Calculations on a short-circuited Al(111)/wurtzite Al0.67Sc0.33N(0001)/Al(111) capacitor (8 cation planes thick, ordered alloy with zigzag chains of the rarer cation, fcc Al strained to fit the film, abrupt single-domain model, with 1/3 O added for each outermost cation at its top interface, polarized toward the top interface, at the interface that the polarization points away from) with r²SCAN+rVV10 (remark: not checked against measurements; an electrode reconstructed) yield an areal density of N(film)–Al(electrode) contacts of 10.9 per nm², a minimum d(N–Al) across the interface (film N, electrode Al) of 1.92 Å, an average N–Al contact length (N in the film, Al in the electrode) of 1.95 Å, an areal density of Sc(film)–Al(electrode) contacts of 14.5 per nm², a minimum d(Sc–Al) across the interface (film Sc, electrode Al) of 2.96 Å and an average Sc–Al contact length (Sc in the film, Al in the electrode) of 3.23 Å.